crystal & space group & method & C$_{abs}$/V of a small sphere in water (400–700 nm) [μm²/μm³] & C$_{abs}$/V of a small sphere in water (700–1350 nm) [μm²/μm³] \\
\hline
YScCu4 & F-43m & r2SCAN meta-GGA & 23 & 6.1 \\